Simulation summary

SbAs3Te6 in P21/m, #11; r2SCAN+rVV10; nearest neighbours (As–Te) 2.62 Å; nearest neighbours (Sb–Te) 2.89 Å